First-principles data

r2SCAN gives Pt$_2$Cu$_3$Zn (No. 65) a volume of 13.1 Å³/atom.

r2SCAN+U gives NiNbO$_4$ (No. 13) a bulk over shear modulus of 2.84, a longitudinal sound speed of 6.76 km/s, a transverse sound speed of 3.31 km/s, a mean sound speed of 3.72 km/s, a Debye temperature of 508 K and a minimum lattice thermal conductivity of 1.6 W/(m K).

r2SCAN predicts that Zr$_5$RuSb$_3$ (No. 193) has a unscreened plasma energy of free electrons of 2.52 eV, a least unscreened plasma energy over polarisations of 2.11 eV, a lowest plasmon of 17.23 eV, a sunlight absorbed by an opaque piece of 44 %, a daylight through a 10 nm film of 20 % and a width of hyperbolic range of 0.00 eV.

r2SCAN+rVV10 predicts that LiYbBi (No. 62) has a calculated band gap of 0.00 eV.